Computed values

TaZrS3Te [P3m1, #156] was studied in LDA, where its DOS within ~0.2 eV of EF equals 0.568 states/eV per atom.
BaCa2Mg [Fm-3m, #225] was studied in SCAN, where its DOS within ~0.2 eV of EF equals 0.659 states/eV per atom.
niobium diselenide (NbSe2) [P63/mmc, #194] was studied in SevenNet-0 (machine-learned potential) (remark: doubtful: it includes the strain energy of another functional's geometry), where its heat of formation equals -0.83 eV/atom.
Na3InI2Cl4 [P-1] (+1% biaxial strain in the (001) plane) was studied in HSE, where its theoretical minimum direct energy gap equals 3.134 eV, its energy difference ΔE with respect to the unstrained lattice equals 0.490 meV atom⁻¹ and its mean biaxial stress (tension positive) equals 0.257 GPa.
Within r²SCAN, MnPd2Pb [Fm-3m, #225] ((001) biaxial strain, ε = -1.2%) is found to have a min. optical phonon freq. at Γ (imag. as negative) of 84.41 cm⁻¹.
Within r²SCAN, ordered Mg1.5Zn0.5CuSi [P3m1, #156] is found to have a DOS within ~0.2 eV of EF of 0.250 states/eV per atom.
Within TPSS, WPt2Ni [I4/mmm, #139] (using the TaPt2Ni cell parameters) is found to have a DOS within ~0.2 eV of EF of 0.736 states/eV per atom, an average electron speed at the Fermi level of 3.267 10⁵ m/s and a maximum spin magnetic moment on a single atom of 0.000 μB.
RbCoF6 [R-3m, #166] (using the RbIrF6 cell parameters) was studied in r2SCAN+rVV10, where its maximum spin magnetic moment on a single atom equals 1.462 μB.
Ir2Rh [Immm] was studied in PET-OMAD-S (machine-learned potential), where its volume per atom equals 13.8 Å3/atom.
Within GGA-PBEsol, HfTi2FeOs2Al6 [Imm2, #44] is found to have a B0 of 175 GPa.
Within PET-OMat-S (machine-learned potential), ordered W0.75Mo0.25C [Pmm2, #25] is found to have a min. optical phonon freq. at Γ (imag. as negative) of 165.5 cm⁻¹.
Within M06-SX, BaMgIn3 [I-4m2, #119] is found to have a volume per atom of 29.2 Å3/atom.
Sc2O2S [P-3m1] was studied in r2SCAN+rVV10, where its average electron effective mass equals 0.78 m_0.
Within PET-OMAD-S (machine-learned potential), aluminum niobate (AlNbO4) [F-43m, #216] is found to have a B0 of 94 GPa.
Within LDA, CuPt3 [P4/mmm] (remark: doubtful) is found to have a DOS within ~0.2 eV of EF of 1.344 states/eV per atom and an average electron speed at the Fermi level of 3.540 10⁵ m/s.
Within r²SCAN, Ga2AlAs3 [P3m1, #156] is found to have a min. optical phonon freq. at Γ (imag. as negative) of 60.20 cm⁻¹, a κl,avg (300 K) of 38.57 W/m-K, a basal-plane (⊥ c) lattice thermal conductivity at T = 300 K of 42.07 W/m-K, a κL along the c axis at 300 K of 31.58 W/m-K and an orientation-averaged phonon thermal conductivity at 300 K for isotopically pure material of 39.26 W/m-K.
Within r²SCAN, Mg2PbSnS4 [P2/m, #10] is found to have a min. optical phonon freq. at Γ (imag. as negative) of 29.51 cm⁻¹.
MgLaZnIn2 [I-4m2] was studied in HSE, where its theoretical VBM–CBM gap equals 0.00 eV.
Within r²SCAN, ordered Zn0.5Cd0.5At2 [P2221, #17] (remark: without LO-TO splitting) is found to have a highest optical phonon frequency at Γ of 169 cm⁻¹.
Y4AsBiSb2 [Cmmm, #65] ((001) biaxial strain, ε = -1.2%) was studied in r²SCAN, where its DOS within ~0.2 eV of EF equals 0.118 states/eV per atom, its energy difference ΔE with respect to the unstrained lattice equals 3.615 meV atom⁻¹ and its mean biaxial stress (tension positive) equals -1.667 GPa.
MgMn2Se2Te [Imm2, #44] was studied in r²SCAN (remark: not the ground state), where its heat of formation equals -0.95 eV/atom.
Experimentally, CsBr (Pm-3m) has a Young's modulus of 22 GPa. Experimentally, CsBr (cubic, Pm-3m) has a shear modulus of 8.8 GPa (293 K, polycrystal average from single-crystal data). Within GGA-PBEsol, rocksalt cesium bromide is found to have a G_VRH of 5.74 GPa, a Young's modulus E in the Hill approximation of 14.96 GPa, a second-order elastic constant C11 of 30.06 GPa, a second-order elastic constant C12 of 3.90 GPa, a second-order elastic constant C44 of 3.07 GPa and a frequency of the highest optical mode at Γ in the computed cell of 75.64 cm⁻¹.
Ga3PAs2 [Pmm2, #25] was studied in r²SCAN, where its cell parameter a equals 3.956 Å, its unit-cell edge length b equals 11.88 Å, its c equals 5.588 Å, its density equals 4.934 g/cc and its mean NN distance equals 2.403 Å.
Bi4TeSO12 [C222, #21] was studied in GGA-PBEsol (remark: doubtful: two programs disagree under PBEsol), where its hole effective mass (harmonic mean over directions) equals 1.827 m_0.